DFT results

According to LAK on r2SCAN geometries, a Zn atom (neighbours O at 2.01, 2.06, 2.07, 2.10 and 2.46 Å; nearest metal In at 3.05 Å; 1.76 Å from the defect) at an O vacancy (charge +1; the missing O was bonded to 2 In and 2 Zn; nearest metals Zn at 1.8 Å, In at 2.0 Å, Zn at 2.1 Å, In at 2.4 Å and Ga at 3.4 Å) in a-InGaZnO4 obtained at a quenching rate of 270 K ps⁻¹ (remark: not checked against measurements; a learned potential made the glass; it may ionize in a larger cell; the isotropic part lacks core polarization; this form is never the stable one in HSE06) has an isotropic ⁶⁷Zn hyperfine coupling of 61.3 MHz, a principal ⁶⁷Zn hyperfine value (smallest in size) of 56.4 MHz, a principal ⁶⁷Zn hyperfine value (middle in size) of 59.8 MHz and a principal ⁶⁷Zn hyperfine value (largest in size) of 67.8 MHz.